Simulation summary

compound & symmetry & case & method & calculated minimum direct band gap [eV] \\
\hline
magnesium aluminium oxide spinel & Fd$\bar{3}$m & +2.4% strain along [111], no Poisson relaxation & HSE06 & 6.871 \\